r²SCAN with a full core hole run on a-Ga-Zn-O (cation ratio Ga:Zn = 2:1), O atom (neighbours Ga at 1.84 Å (which has 4 O), Ga at 1.90 Å (4 O), Ga at 1.90 Å (5 O)), no defects, quench #7, broadening = 1 eV, energy calibrated to expt. ZnO peak (remark: such values missed their lab check; a learned potential made the glass) finished: onset of the O K-edge absorption (where the cross-section reaches 0.25 Mb) = 532.85 eV, centroid of the O K-edge absorption (over 528 to 548 eV) = 539.16 eV, peak energy of the O K-edge absorption (1st of 4 peaks) = 534.4 eV, peak energy of the O K-edge absorption (2nd of 4 peaks) = 535.8 eV, peak energy of the O K-edge absorption (3rd of 4 peaks) = 541.3 eV, peak energy of the O K-edge absorption (4th of 4 peaks) = 544.3 eV
r²SCAN+rVV10 run on perovskite-type SrHfO₃ in which tin replaces 6 of the hafnium atoms in 8 formula units, one special quasirandom structure, stress-free, space group P1̄ (remark: not checked against measurements) finished: mean bond length of Sr = 2.683 Å, shortest bond of Sr = 2.509 Å, effective coordination number of Sr = 8.4, largest displacement of Sr from its ideal site = 0.16 Å, mean bond length of Sn = 2.058 Å, shortest bond of Sn = 2.044 Å
HSE06 run on BiSbTe₃ in P2/m, carbon atom occupying a bismuth lattice site, ordered alloy (remark: a charge may not be stable; this method missed its lab check) finished: lowest stable charge = -1 e
PBEsol run on bare molybdenum (110) substrate, band of the rock of CH3 bonded to N (mixed with the antisymmetric N-C stretch of CH3 bonded to N; the 4th highest in wavenumber of 4 such; one mode per cell) at the reacting site before the step NMe2* → NMe* + CH3* (earlier: NMe2 is adsorbed alone), 1.1 nm² per periodic cell (remark: such values missed their lab check in r2SCAN+rVV10) finished: harmonic wavenumber = 992 cm-1
PBEsol run on single iridium adatom at an A-type step, with its square microfacet, on Pd(111) (remark: the adatom is metastable, as it's lower once it enters or rearranges the surface; functionals disagree on its spin) finished: energy at the step's foot relative to the terrace = -1.475 eV
r²SCAN+rVV10 run on hydroxylated monoclinic HfO2(-111), with 2.3 terminal OH and 2.3 bridging OH per nm², reaction O-H* + BH3 → O-BH2* + H2 (first ligand exchange), 1.31 nm² cell (remark: other bonds change too) finished: zero-point correction to the activation barrier (from the adsorbed state) = -0.14 eV, zero-point correction to the transition-state energy (relative to the separated reactants) = 0.02 eV, zero-point correction to the reaction energy (from the separated reactants to the separated products) = -0.05 eV
ωB97M-V/SMD//B3LYP-D4 run on NH₃-assisted hydrolysis of the Si–Si bond in the silicon cluster model Si(SiH₃)₃-SiH₃ in aqueous solution, 3 additional explicit water molecules, 1 M etchant, associative mechanism (remark: this method missed its lab check) finished: electronic energy of the product complex relative to the separated reactants = -67.0 kJ/mol
HSE06 ΔSCF on r²SCAN+rVV10 geometries run on amorphous Al₂O₃ with 7.2 OH groups/nm², C atom (bonded to 3 H and C; one of 9 alike) of intact adsorbed Ta(NtBu)(NEt2)3, coverage 0.45 × 10¹⁴ cm⁻² (remark: its lab check passed, but had no case like this; one small patch, and a learned potential made the glass; the surface is metastable, as it has a lower form; at best metastable, as a reacted form is lower) finished: core-level C 1s binding energy (from the vacuum level of the adsorbate-free surface, calibrated to one measured line) = 289.48 eV
r2SCAN run on Ru_Si substitutional defect at the coincidence-site interface of tetragonal-phase MoSi₂(110) and Ta-terminated WC-structured TaN(0001), one impurity atom per 0.71 nm², near-coincidence match of 4:9 surface cells, in-plane rotation 0.1°, misfit accommodated by straining TaN 2.8% and 2.5% (remark: not checked against measurements; an idealized interface, with no sites tried inside the TaN; may not be fully relaxed; the host has moments that may be an artifact; the conductor would break within itself first) finished: free-surface segregation energy from a substitutional site in bulk MoSi2 (negative if bound) (solute on the MoSi2 fracture surface) = -3.37 eV
HSE06 on r²SCAN geometries run on amorphous oxide with a metal composition of In:Ga:Zn = 1:2:1, O atom (bonded to 3 In and 1 Ga; 3.57 Å from the defect) at an O vacancy holding one H (charge -1; as H on metal; the missing O was bonded to 1 In and 2 Zn; nearest metals Zn at 1.7 Å, Zn at 1.9 Å, In at 2.3 Å, Ga at 3.3 Å and Ga at 3.7 Å) (remark: such values missed their lab check; a learned potential made the glass; metals trap two of the electrons, and in HSE06 such forms are almost never as stable as charge +1) finished: quadrupole coupling C_Q of ¹⁷O = 2.06 MHz
r²SCAN+rVV10//rev-vdW-DF2 run on surface reaction H₂O₂(ads) → 2 OH(ads) on Rh(111) with 1.9 preadsorbed Cp ligands per nm², slab cell with a surface area of 1.57 nm² (remark: not checked against measurements; the slab's lower magnetic state isn't used) finished: reaction energy (each species adsorbed separately) = -3.05 eV
r²SCAN+rVV10//rev-vdW-DF2 run on dissociation of adsorbed CH₃C(O)CHC(CH₂)O into CH₃CCHC(CH₂)O* and O* on Al-terminated NiAl(100) (remark: not checked against measurements) finished: reaction energy (each species adsorbed separately) = -0.28 eV